Simulation summary

Calculations on a (0 0 1)-oriented surface of orthorhombic perovskite sodium tantalate [Pnma] with r²SCAN yield a γ_surf of 1.16 J m⁻².

Calculations on a (1 5 0)-oriented surface of AgPtAsS₂ [Cmc2₁] with r²SCAN yield a γ_surf of 0.68 J m⁻².